Compound, Symmetry, System, Method, Remark, Result
Al-site Si at the [1-10] symmetric tilt Σ3 (112) grain boundary in CsCl-type RuAl, -, "replacing the least crowded aluminum atom, one solute atom for every 0.87 nm²", r2SCAN, not checked against measurements; the host has moments that may be an artifact, impurity segregation energy with respect to a substitutional lattice site in bulk RuAl (negative if bound) 0.26 eV
clean (110) facet of W, -, "(cyclopentadienyl)tris(dimethylamido)hafnium adsorbed on a full inhibitor layer of butanoic acid (bound by nPrCOOH → C4H7O* + O* + ½ H2; 4.0 per nm²), less one molecule per cell,, 1.48 nm² of surface per supercell", transition-state theory on r²SCAN+rVV10, not checked against measurements; with estimated vibrations, Arrhenius E_a for molecular desorption at 250 °C 1.86 eV; log10 of the prefactor of molecular desorption in s⁻¹ at 250 °C 24.0; base-10 logarithm of the rate constant for desorption of the intact molecule in s⁻¹ at 150 °C 1.8; base-10 logarithm of the rate constant for desorption of the intact molecule in s⁻¹ at 250 °C 6.1; base-10 logarithm of the rate constant for desorption of the intact molecule in s⁻¹ at 350 °C 8.9
InGaZnO4 in the amorphous phase, -, "O atom (of a hydroxyl; neighbours Zn at 1.96 Å (which has 4 O), Ga at 2.01 Å (4 O); H at 0.980 Å; 0.98 Å from the defect) at interstitial H (charge -1; as a hydroxyl; nearest metals Ga at 2.6 Å, Zn at 2.6 Å, Zn at 2.7 Å, In at 3.0 Å and Ga at 3.2 Å)", LAK ΔSCF on r²SCAN geometries, "a learned potential made the glass; it may ionize in a larger cell; metals trap two of the electrons, and in HSE06 such forms are almost never as stable as charge +1; includes a lasting rearrangement of the glass; without the cell's charged background, about 0.2 eV higher per unit of positive charge", core-electron binding energy shift ΔCEBE of O 1s from the O mean in the defect-free film 0.50 eV
polar Pca2₁ Hf0.5Zr0.5O2 containing Sc on 12.5% of cation sites together with compensating O-site vacancies on 3.12% of O sites, -, "(001)-oriented film, ε = +2% (biaxial), one Hf14Zr14Sc4O62 special quasirandom structure, monodomain, x1 along the long cell axis, x3 along P referenced to fluorite", r²SCAN+rVV10, not checked against measurements, elastic stiffness coefficient c44 (Voigt notation) 71 GPa; elastic stiffness coefficient c55 (Voigt notation) 43 GPa; elastic stiffness coefficient c66 (Voigt notation) 78 GPa
zincblende aluminum phosphide, F-43m, tantalum-for-aluminum substitution (Ta_Al), G0W0@r²SCAN + r²SCAN relaxation energies, "spin-orbit coupling matters here, and is left out; less sure for a partly filled d or f shell; not converged with the cell's size; not checked against measurements", trap level E_t − E_v (+/2+) 0.97 eV
CH2CC* + O* -> CHCC* + OH* on Ir (211), -, -, rev-vdW-DF2, -, "length of the breaking C-H bond in the transition state 1.47 Å; length of the forming H-O bond in the transition state 1.19 Å; absolute value of the transition-state imaginary frequency, frozen slab 1500 cm-1; Bader charge on the adsorbate in the transition state (net) -1.06 e; ZPE correction to E_a,fwd -0.19 eV"
"thermal ALD of Ru on Ru(0001) from Ru(cymene)(tmm), then HI, then H2", -, "doses: 10 Pa for 2 s then 100 Pa for 10 s then 100 Pa for 10 s, with 5 s purges, cymene: p-cymene, tmm: trimethylenemethane", a mean-field microkinetic model on rev-vdW-DF2 (worse than guessing on published processes), "this model missed its lab check; the model has no sink for the precursor's carbon, so any that stays limits growth; by-products leave only because the model's crowding weakens their binding; self-limited growth, with solid C favoured", net Ru GPC at 400 °C 0.27 atoms/nm²
the transition state in the aqueous cleavage of the Zr-O bond of Zr(OH)3-OSi(OH)3 (a cluster model of a silicate of Zr) by water, -, "3 further explicit waters, in pure water, hydrolysis; at this point: Zr-O breaks", ωB97M-V/SMD//B3LYP-D4, -, Zr-O Wiberg bond order (bond to the leaving group) 0.05; IAO charge on the central Zr atom 1.80 e; charge of the departing O atom in the intrinsic atomic orbital basis -0.90 e
gaseous SnH3(SiMe3), -, name: trihydrido(trimethylsilyl)tin, binary-encounter-Bethe (BEB) theory on Hartree-Fock orbitals with an ωB97M-V threshold, not checked against measurements, "electron-impact ionization rate constant (Maxwellian EEDF, T_e = 2 eV) 4.9e-16 m³/s; electron-impact ionization rate constant (Maxwellian EEDF, T_e = 3 eV) 3.9e-15 m³/s; electron-impact ionization rate constant (Maxwellian EEDF, T_e = 5 eV) 2.5e-14 m³/s; electron-impact ionization rate constant (Maxwellian EEDF, T_e = 10 eV) 1.3e-13 m³/s"
GaP, F-43m, "Sc on Ga's site at the antiphase boundary on (110), after sliding sideways from the ideal structure, charge 0", PBEsol on rescaled r²SCAN geometries (VASP), not checked against measurements; the reference site may not be converged, "E_seg at the site nearest the fault plane, negative for binding 0.719 eV; segregation energy at the lowest-energy site near the fault (negative = bound) -0.166 eV"
monoclinic (P21/c) Hf0.5Zr0.5O2 with Ca on 3.12% of the cation sites and compensating vacancies on 1.56% of the O sites, -, "stress-free, one quasi-random Zr16Hf15CaO63 cell", r²SCAN+rVV10, not checked against measurements, short lattice constant of the pseudocubic cell 5.123 Å; intermediate-length cell edge in the pseudocubic setting 5.209 Å; longest pseudocubic lattice constant 5.292 Å
amorphous SiO2 on (-201) β-Ga2O3, -, O atom (bonded to 2 Si at 1.60 to 1.61 Å with an angle of 139°; 5.6 Å into the amorphous SiO2 from the interface) in a stack, HSE06 ΔSCF, atoms' shifts narrowly missed their lab check; one small model of the interface; includes this model's interface dipole, "O 1s photoemission peak shift on the binding-energy scale, measured from the mean position inside the β-Ga2O3 1.45 eV"
bare w-ZnO(10-10), -, "surface Zn atom (bonded to 3 O, and to N of the adsorbate; 0.1 Å above the adsorbate-free surface's top heavy atom) beside the adsorbed product of the step SiMe3(NMe2) → SiMe3* + NMe2*, surface concentration Γ = 0.75 nm⁻²", PBEsol ΔSCF on r²SCAN+rVV10 geometries, "its lab check passed, but had no case like this; its calibration, in a metal, may not carry over; the product may have lower forms", binding energy E_b of the zinc 2p3/2 level with respect to the vacuum level of the surface without adsorbates (calibrated to one measured line) 1025.97 eV
Mo((CH3)3CN)2(HN(CH3)2)(N(CH3)2)N adsorbed on Mo/N-terminated β-Mo2N(001), -, -, rev-vdW-DF2, -, shortest Mo-Mo bond length at the adsorbate/surface interface 2.75 Å; minimum adsorbate–surface H–Mo distance 2.12 Å; minimum adsorbate–surface N–Mo distance 1.75 Å; C–C bond length in the adsorbate 1.54 Å; longest Mo–N bond in the adsorbed species 2.52 Å; longest C–N bond in the adsorbed species 1.48 Å
the gas-phase dissociative ionization e⁻ + InCpMe2 → InMe2 + Cp⁺ + 2 e⁻, -, -, B2GP-PLYP-D3(BJ)//ωB97X-D3(BJ), not checked against measurements, thermodynamic threshold (T = 0 K) 10.88 eV
Pt_5/NH-TiN(111) (full NH layer on the next N sites), -, -, r²SCAN+rVV10, "an idealized termination; this method missed its lab check; reactions weren't searched for, so a lower one may exist", energy of a surface-bond-breaking form relative to the ground-state intact form -0.28 eV
"aqueous Ga(OH)2(H2O)-AsH2 + OH⁻ reaction (Ga–As cleavage, GaAs cluster model)", -, "microsolvated by 4 additional H2O, c(etchant) = 1 mol/L, bond hydrolysis", ωB97M-V/C-PCM//B3LYP-D4, "this method missed its lab check; rough, as its top isn't a saddle; the metal has fewer neighbors than in many solids, so may react far more easily than its film; the metal may hold too few waters; ωB97M-V's barriers on metals are below measured ones", largest free energy barrier at 25 °C measured from the reactants or any preceding minimum 82.2 kJ/mol; common logarithm of the transition-state theory (TST) rate per bond per second in 1 molar etchant at 25 °C -1.6
Co2Zn11, I-43m, -, RPBE//rev-vdW-DF2, only collinear orders in a small cell were searched, net magnetic moment per f.u. 0.79 μ_B; largest local moment 0.38 μ_B
"amorphous SiO2 with 4.1 OH per nm², carrying the product of O-H* + Ru(EtCp)(dmpd) → O-Ru(EtCp)* + Hdmpd", -, "reaction Ru(EtCp)* + H2 → RuH* + EtCpH, 1.45 nm² of surface per supercell", optB88-vdW//r²SCAN+rVV10, not checked against measurements; one patch of a glass that a learned potential made; the precursor's own reaction is doubtful; the reference surface isn't in its lowest form; the reference surface relaxed to a lower form; the saddle may be that of another motion; the slab has a lower form, "reaction barrier from the adsorbed state 1.42 eV; transition-state level, with the zero of energy at the separated reactants 1.07 eV"
AlF2* → AlF* + F* on Rh(111), -, -, harmonic transition-state theory on RPBE//rev-vdW-DF2, -, log10 k_f(200 °C) in s⁻¹ -0.6; log10 k_f(300 °C) in s⁻¹ 1.7; log10 k_f(400 °C) in s⁻¹ 3.4; log10 of the backward rate constant in site⁻¹ s⁻¹ at 300 °C and unit coverages 12.0
clean GaN(10-10) surface, -, "neutral Mg atom on Ga's site, slab model with a 1.32 nm² lateral cell", r²SCAN+rVV10, a carrier lies partly on the slab's underside, average magnesium–host bond length in the first atomic layer of the surface 2.00 Å; mean distance from Mg in the second atomic layer to its bonded host neighbours 2.02 Å; average bond length between Mg in the third atomic layer and its host neighbors 2.05 Å; mean length of the Mg atom's bonds to the host (in the fourth atomic layer) 2.04 Å; average bond length between a Mg atom in the sixth atomic layer and its host neighbors 2.03 Å
the gas-phase ion-pair formation e⁻ + Sn(CH2Ph)Cl3 → Sn(CH2Ph)Cl2⁺ + Cl⁻ + e⁻, -, -, ωB97M-V//ωB97X-D3(BJ), not checked against measurements, thermodynamic threshold (T = 0 K) 7.59 eV
"shorted metal/Al0.67Sc0.33N/metal structure ((0001)-oriented wurtzite film, Ru(0001) electrodes)", -, "t = 8 cation layers, cation-ordered alloy (minority species in zigzag chains), Ru (hcp) lattice-matched to the film by straining the metal, abrupt monodomain model", LDA on r²SCAN+rVV10 geometries, not checked against measurements, E_z in the film (+z along the out-of-plane polarization) 1.6 MV/cm
a-In–Ga–Zn–O with cation ratio In:Ga:Zn = 2:1:1, -, "O atom (bonded to 3 In at 2.08 to 2.25 Å), pristine, quenched model 6", r2SCAN, such values missed their lab check; a learned potential made the glass, ¹⁷O NMR quadrupolar coupling parameter C_Q 3.60 MHz; EFG asymmetry parameter η 0.80
amorphous Ga-Zn-O with Ga:Zn = 1:1, -, "O atom (bonded to 2 Ga and 1 Zn; 3.06 Å from the defect) at an O vacancy holding one H (charge -1; as H on metal; the missing O was bonded to 1 Ga and 3 Zn; nearest metals Ga at 1.5 Å, Zn at 1.7 Å, Zn at 1.8 Å, Zn at 2.0 Å and Ga at 3.3 Å)", LAK on r²SCAN geometries, "such values missed their lab check; a learned potential made the glass; metals trap two of the electrons, and in HSE06 such forms are almost never as stable as charge +1", ¹⁷O NMR quadrupolar coupling parameter C_Q 4.77 MHz
reaction Ni(dmap)* → Ni(CH3N(CH3)CHCH(CH3)O)* + H* on Si-terminated NiSi2(111), -, dmap: 1-dimethylamino-2-propoxide, rev-vdW-DF2, this method puts whole depositions too far uphill, "surface reaction energy ΔE, each adsorbate in its own cell 0.45 eV"
"hydrogen-passivated (2×1) reconstruction of the germanium (001) surface, outside the reaction site", -, "reaction Cl* + H* → HCl(g) (recombinative desorption; both atoms leave one Ge atom) with both atoms from the first of two neighbouring top atoms that aren't dimerised (GeH-Cl and GeH-H), slab model with a 2.56 nm² lateral cell", ωB97M-V//r²SCAN+rVV10 with a CCSD(T) cluster correction, not checked against measurements, E_rxn to fully separated products 1.62 eV; reaction energy with products still adsorbed 1.48 eV; energy of desorption of the gaseous product 0.14 eV
"aqueous conversion of [Ga(C2H5O7P2)(OH)(H2O)2]⁻ (trigonal bipyramidal, singlet, ligand bound by 2 phosphoryl O, protonated at alcohol O and phosphoryl O) to [Ga(C2H6O7P2)(OH)2]⁻ (tetrahedral, singlet, ligand bound by 2 phosphoryl O, protonated at alcohol O and phosphoryl O ×2)", -, "balanced by liquid water; ligand, in any protonation state: 1-hydroxyethane-1,1-diphosphonate", ωB97M-V/SMD//B3LYP-D4 with no outer waters, not checked against measurements, ΔG° at 25 °C -2.2 kJ/mol
Li2PdAl, F-43m, r2SCAN structure, LAK, -, Sharvin conductance per unit area through the (001) plane 0.941 ×10¹⁵ S/m²; Sharvin conductance per unit area through the (110) plane 0.894 ×10¹⁵ S/m²; Sharvin conductance per unit area through the (111) plane 0.913 ×10¹⁵ S/m²
gas-phase reaction Al(EtCp) → Al + EtCp, -, -, PBE0-D3(BJ), not checked against measurements, molar reaction enthalpy at 298 K 380.1 kJ/mol; ΔS at 298 K and 1 bar 146 J/(mol K)
HfZrO4, P21, "Cr on Hf's site, an ordered alloy", DD-RSH-CAM, less sure for a partly filled d or f shell; this method missed its lab check, trap level E_t − E_v (2-/-) 4.74 eV; trap depth E_c − E_t (2-/-) 2.00 eV
the gas-phase dissociative ionization e⁻ + ScCl2(SMe) → ScCl2⁺ + SMe + 2 e⁻, -, -, ωB97M-V//ωB97X-D3(BJ), not checked against measurements, thermodynamic threshold (T = 0 K) 10.78 eV